DFT results

ethylenediamine-promoted aqueous Si-C bond breaking by H2O in the SiF₃-CH₃ cluster model of low-k carbon-doped oxide, associative attack at 1 molar etchant, with 3 more water molecules included explicitly by ωB97M-V/SMD//B3LYP-D4 (remark: this method missed its lab check) → gas-phase electronic component of the free-energy barrier at 25 °C 169.6 kJ/mol, continuum solvation correction ΔΔG_solv to the free-energy barrier at 25 °C -34.3 kJ/mol, ΔZPE‡ at 25 °C -6.3 kJ/mol, thermal correction to ΔH‡ at 25 °C (ZPE not included) -5.6 kJ/mol, entropic contribution (−TΔS‡) to the Gibbs free energy of activation at 25 °C 13.4 kJ/mol
the aqueous cleavage of the Si-N bond of SiF-NH at a corner of the cage Si4(NH)6, whose other corners bear H (a cluster model of silicon nitride) by water (helped by H3PO4), 3 further explicit waters, etchant at 1 mol/L, associative path by ωB97M-V/SMD//B3LYP-D4 (remark: this method missed its lab check; ωB97M-V's Si-N barriers are far below those from measured etch rates) → gas-phase electronic component of the free-energy barrier at 25 °C -12.6 kJ/mol, continuum solvation correction ΔΔG_solv to the free-energy barrier at 25 °C -23.5 kJ/mol, ΔZPE‡ at 25 °C 7.6 kJ/mol, thermal correction to ΔH‡ at 25 °C (ZPE not included) 4.4 kJ/mol, entropic contribution (−TΔS‡) to the Gibbs free energy of activation at 25 °C 47.2 kJ/mol
the aqueous cleavage of the Si-C bond of SiF3-CH2SiH3 (a cluster model of SiC or SiCO) by OH⁻, 3 further explicit waters, etchant at 1 mol/L, associative path by ωB97M-V/SMD//B3LYP-D4 (remark: this method missed its lab check) → gas-phase electronic component of the free-energy barrier at 25 °C 151.0 kJ/mol, continuum solvation correction ΔΔG_solv to the free-energy barrier at 25 °C -8.6 kJ/mol, ΔZPE‡ at 25 °C -10.3 kJ/mol, thermal correction to ΔH‡ at 25 °C (ZPE not included) -4.0 kJ/mol, entropic contribution (−TΔS‡) to the Gibbs free energy of activation at 25 °C 9.6 kJ/mol
aqueous Si(GeH₃)(OH)₂-GeH₃ + HF₂⁻ reaction (Si–Ge cleavage, SiGe cluster model), associative attack at 1 molar etchant, with 3 more water molecules included explicitly by ωB97M-V/SMD//B3LYP-D4 (remark: this method missed its lab check; ωB97M-V's barriers for Ge and SiGe are far above those from measured etch rates) → gas-phase electronic component of the free-energy barrier at 25 °C -95.0 kJ/mol, continuum solvation correction ΔΔG_solv to the free-energy barrier at 25 °C 77.3 kJ/mol, ΔZPE‡ at 25 °C 11.4 kJ/mol, thermal correction to ΔH‡ at 25 °C (ZPE not included) -2.1 kJ/mol, entropic contribution (−TΔS‡) to the Gibbs free energy of activation at 25 °C 59.3 kJ/mol
the aqueous cleavage of the Si-O bond of SiH3-OSiH3 (a cluster model of hydrogen silsesquioxane) by water, 3 further explicit waters, in pure water, associative path by ωB97M-V/SMD//B3LYP-D4 (remark: this method missed its lab check) → gas-phase electronic component of the free-energy barrier at 25 °C 81.6 kJ/mol, continuum solvation correction ΔΔG_solv to the free-energy barrier at 25 °C -39.6 kJ/mol, ΔZPE‡ at 25 °C 3.3 kJ/mol, thermal correction to ΔH‡ at 25 °C (ZPE not included) -2.8 kJ/mol, entropic contribution (−TΔS‡) to the Gibbs free energy of activation at 25 °C 45.7 kJ/mol
neutral aqueous hydrolysis of Si(NH₂)₃–NHCH₃ (a cluster mimicking SiCN) at the Si–N bond, extra explicit H2O: 3, medium: pure water, mechanism: associative by ωB97M-V/SMD//B3LYP-D4 (remark: this method missed its lab check; ωB97M-V's Si-N barriers are far below those from measured etch rates) → gas-phase electronic component of the free-energy barrier at 25 °C 44.5 kJ/mol, continuum solvation correction ΔΔG_solv to the free-energy barrier at 25 °C -32.9 kJ/mol, ΔZPE‡ at 25 °C 8.5 kJ/mol, thermal correction to ΔH‡ at 25 °C (ZPE not included) -1.1 kJ/mol, entropic contribution (−TΔS‡) to the Gibbs free energy of activation at 25 °C 44.2 kJ/mol
aqueous-phase oxidation of SiH₃-H at the Si-H bond by the HO₂⁻ anion, 3 extra explicit H2O, [etchant] = 1 M, multistep oxidation pathway by ωB97M-V/SMD//B3LYP-D4 (remark: this method missed its lab check) → gas-phase electronic component of the free-energy barrier at 25 °C -9.7 kJ/mol, continuum solvation correction ΔΔG_solv to the free-energy barrier at 25 °C 48.4 kJ/mol, ΔZPE‡ at 25 °C 4.3 kJ/mol, thermal correction to ΔH‡ at 25 °C (ZPE not included) -0.7 kJ/mol, entropic contribution (−TΔS‡) to the Gibbs free energy of activation at 25 °C 40.1 kJ/mol
Si-O bond breaking by acid hydrolysis (H₃O⁺, aqueous) in the Si(OH)₃-OSiH₃ cluster model of SiO₂, 1 further explicit water, etchant at 1 mol/L, associative path by ωB97M-V/SMD//B3LYP-D4 (remark: this method missed its lab check; with so few waters the separated reactants lie too high, so the etchant seems too reactive) → gas-phase electronic component of the free-energy barrier at 25 °C -78.2 kJ/mol, continuum solvation correction ΔΔG_solv to the free-energy barrier at 25 °C 90.2 kJ/mol, ΔZPE‡ at 25 °C 16.5 kJ/mol, thermal correction to ΔH‡ at 25 °C (ZPE not included) -0.7 kJ/mol, entropic contribution (−TΔS‡) to the Gibbs free energy of activation at 25 °C 47.6 kJ/mol